Calculated properties

PBEsol predicts that orthorhombic ordered Ta0.5Nb0.5O2 (Pmn21) (at 10 GPa) has an average volume per atom of 11.3 Å3/atom.